First-principles data

amorphous Ga-Zn oxide (Ga:Zn = 1:5), metal with the most spin at an O vacancy (charge +1) by HSE06 on r2SCAN geometries (remark: not checked against measurements; a learned potential made the glass; the isotropic part lacks core polarization; such forms are almost never the stable ones; some sites may ionize in a larger cell) => isotropic ⁶⁷Zn hyperfine coupling (mean over 14 sites where that is Zn) 303 MHz, isotropic ⁶⁷Zn hyperfine coupling (lowest of 14 sites where that is Zn) 150 MHz, isotropic ⁶⁷Zn hyperfine coupling (highest of 14 sites where that is Zn) 547 MHz, scatter (1σ) of the isotropic ⁶⁷Zn hyperfine coupling (over 14 sites where that is Zn) 113 MHz
amorphous HfO2 film surface with an areal OH density of 6.7/nm², reaction AcOH → OAc* + H* (by O-H scission; AcOH = acetic acid), surface cell area 1.19 nm² by r2SCAN+rVV10 (remark: not checked against measurements; one patch of a glass that a learned potential made; other bonds change too) => reaction energy from the separated reactants to the adsorbed products -1.57 eV
reaction CNH2* → NH2* + C* on Si-terminated hexagonal MoSi2(10-11) by optB88-vdW//rev-vdW-DF2 (remark: not checked against measurements) => ΔEr (each adsorbed species calculated separately) -1.00 eV
gas-phase reaction AlMe2I → AlMeI + Me by CCSD(T)//PBE0-D3(BJ) (remark: not checked against measurements) => reaction enthalpy for bond cleavage at 298 K 339.1 kJ mol⁻¹
aqueous cleavage of the Si-O bond of SiF3-OSi(CH3)3 (a cluster model of a silylated oxide or low-k film) by F⁻, 3 additional explicit H₂O, etchant at 1 mol L⁻¹, associative reaction path by PBE0-D3(BJ)/SMD//B3LYP-D4 (remark: this method missed its lab check; the change with temperature is unreliable) => log10 of the Eyring rate constant per bond (s⁻¹) at 80 °C and 1 M etchant 5.1
single gas-phase pair of neutral Na and Xe atoms, lowest-energy state found, classical scattering from the repulsive branch, Na incident on Xe at rest, as a function of laboratory energy by scalar-relativistic r2SCAN (remark: not checked against measurements) => nuclear stopping cross section at 118 eV 117 eV Å², nuclear stopping cross section at 353 eV 203 eV Å², nuclear stopping cross section at 1175 eV 337 eV Å²
PtPb3Bi (P42/mnm), r2SCAN structure by r2SCAN + spin-orbit coupling (remark: without dispersion, so weakly bound layers or chains may lie too far apart) => average Fermi velocity 5.46 ×10⁵ m/s
bare Ru(0001), reaction SiCl4 → SiCl3* + Cl* (dissociative adsorption), 1.01 nm² cell by transition-state theory on r2SCAN+rVV10 (remark: this method missed its lab check on barriers) => log10 k_ads→TS (k in s⁻¹) at 100 °C 9.5, log10 k_ads→TS (k in s⁻¹) at 200 °C 10.2, log10 k_ads→TS (k in s⁻¹) at 300 °C 10.6, log10 k_ads→TS (k in s⁻¹) at 400 °C 10.9
Si(100)-(2×1) slab fully F-capped at the dimers, one F per dimer atom, etch step (*Ge)(*Si)SiF2 → the surface without it + SiF2(g) (SiF2 leaving; once the site has reacted with 1 F2; Ge in place of one of the site's Si neighbours), 1.18 nm² supercell by r2SCAN+rVV10 (remark: this method missed its lab check on desorption) => ΔEr for forming the separated products 3.15 eV, desorption energy (E_des) of the gas-phase product 0.42 eV
Cu(111) under a methylated silica monolayer that faces it with 4 hydroxyl groups per Si8O12 cell, a proxy for a low-k dielectric by r²SCAN (remark: not checked against measurements; an idealized interface) => thermodynamic work of adhesion 0.114 J m-2
sulfur grain-boundary diffusion along the CSL Σ5 (310)[001] symmetric tilt boundary in face-centred cubic silver by r²SCAN (remark: this method missed its lab check) => energy change on segregation from the lowest-energy site in bulk Ag (negative if energetically favourable) -0.56 eV
the reaction Mo(CH2CHCHCH2)3(g) + 8 O2(g) → Mo(s) + CH2CHCHCH2(g) + 8 CO2(g) + 6 H2(g) by optB88-vdW//rev-vdW-DF2 (remark: this method missed its lab check, putting depositions too far uphill) => electronic contribution to the reaction energy -32.26 eV, ΔG at 200 °C with each gas at 1 bar -36.72 eV, ΔG at 300 °C with each gas at 1 bar -37.47 eV, ΔG at 400 °C with each gas at 1 bar -38.24 eV